Q: What does DFT (r2SCAN) give for BeBaSiO4 (space group Cm, no. 8)?
A: The shear modulus is 34 GPa and the Young modulus is 91 GPa.

Task: estimate the DFT (r2SCAN) result for gallium tantalate (GaTaO4) (space group I4_1md, no. 109) (nonmagnetic calculation).
Answer: density ρ 8.03 g/cm^3 and cohesive energy (E_coh) 6.34 eV atom⁻¹

Task: estimate the AMSET without the carriers' screening of phonons (r2SCAN's bands fitted to HSE06's, with spin-orbit coupling) result for RbKTe (space group P4/nmm).
Answer: μh (AMSET, 600 K) 1 cm²/(V s), maximum p-type power factor at 600 K from AMSET 1.0 μW/(cm K²), AMSET thermopower at 600 K for 10¹⁹ cm⁻³ hole doping 445 μV/K, maximum p-type thermoelectric figure of merit at 600 K (assumed κL) 0.06, second-best-axis μp at 600 K computed with AMSET 1 cm²/(V s) and polar optical phonon scattering rate of holes in the pure crystal at 600 K 897.8 per ps

Q: What does hybrid DFT (HSE06) give for half-Heusler RhHfSb?
A: The calculated Eg^dir is 2.23 eV, the calculated band gap including spin-orbit coupling is 1.46 eV, the density ρ is 10.98 g/cm^3 and the E_hull (compound itself excluded from the hull) is -326 meV per atom.

Q: What does DFT (r2SCAN) give for SnZr6Mg (space group P-6m2, no. 187)?
A: The compression modulus is 95 GPa.

Task: estimate the hybrid DFT (HSE06) result for Ag2CeTl2S4 (space group C2/m, no. 12).
Answer: ΔHf -0.81 eV atom⁻¹

Q: What does Boltzmann equation in the hybrid HSE06 give for Ag2ZnGeTe4 (space group I-4)?
A: The relative coherence contribution to the lattice thermal conductivity at 300 K (BTE, HSE06) is 5.22 %, the ratio of maximum to minimum directional lattice thermal conductivity at 300 K from the Boltzmann transport equation with HSE06 is 1.01, the smallest principal value of the HSE06 BTE lattice thermal conductivity tensor at 300 K is 1.56 W m⁻¹ K⁻¹, the phonon ⟨Γ/ω⟩ at 300 K (HSE06, BTE) is 3.40 % and the orientation-averaged phonon thermal conductivity at 300 K calculated with the HSE06 hybrid functional is 1.57 W m⁻¹ K⁻¹.

Q: What does rev-vdW-DF2 give for Tl2Ca2N (space group P-3m1, no. 164)?
A: The mean atomic volume is 23.4 Å3/atom.